Within HSE06, F on C's site next to N on C's site in 4H-SiC (P63mc) (4H polytype, charge +1, spin 1/2, on the hexagonal site of C and the quasi-cubic site of C, about C1 symmetry, nucleus: C with 4 Si at 1.88 to 1.91 Å, 4.87 Å from the atom with the most spin) (remark: this charge is never the stable one) is found to have a smallest-magnitude principal value of the ¹³C hyperfine tensor of 23.1 MHz, a middle principal component of the carbon-13 HFC tensor (ordered by magnitude) of 23.3 MHz, a ¹³C hyperfine principal value Azz (largest in magnitude) of 33.6 MHz and a part of the ¹³C hyperfine constant a_iso due to core-electron spin polarization of -3.28 MHz.